| Formula | Symmetry | Case | Theory | VBM depth below vacuum [eV] |
|---|---|---|---|---|
| ilmenite-type SnMgO3 (11-20) | R-3 | 5.3 Å thick | DFT (LDA) | 7.2 |